DFT results

[r2SCAN+rVV10] Cs2LiAlAs2 (Ibam): computed volume deformation potential aV of the bandgap = 1.64 eV, dE_g/dP = -69.8 meV per GPa, computed volume deformation potential of the minimum direct band gap = 1.83 eV